Compound; Space group; Functional; Result
SrPd2Sn2; P21/m; r²SCAN; "unscreened Drude plasma frequency ħω_p 4.90 eV; unscreened plasma energy (minimum over polarisation directions) 3.49 eV; lowest-energy plasmon 11.85 eV; localized surface plasmon resonance quality factor −ε1/ε2 at 633 nm 1.2; solar energy absorption of an opaque layer 32 %; T_vis of a 10 nm film 45 %"
La2NiPt3Ga4; P-4m2; r²SCAN; "unscreened Drude plasma frequency ħω_p 4.23 eV; unscreened plasma energy (minimum over polarisation directions) 2.51 eV; lowest-energy plasmon 13.59 eV; localized surface plasmon resonance quality factor −ε1/ε2 at 633 nm 0.28; solar energy absorption of an opaque layer 38 %; T_vis of a 10 nm film 32 %"
Ca5Mg; Cmmm; r²SCAN; "unscreened Drude plasma frequency ħω_p 3.83 eV; unscreened plasma energy (minimum over polarisation directions) 3.60 eV; lowest-energy plasmon 4.36 eV; width of the transparency window above the plasmon 0.00 eV; localized surface plasmon resonance quality factor −ε1/ε2 at 633 nm 2.1; solar energy absorption of an opaque layer 24 %"
Ir2TiAl; I4/mmm; r²SCAN; "unscreened Drude plasma frequency ħω_p 4.87 eV; unscreened plasma energy (minimum over polarisation directions) 1.29 eV; lowest-energy plasmon 20.38 eV; onset of interband transitions 1.15 eV; solar energy absorption of an opaque layer 44 %; T_vis of a 10 nm film 18 %"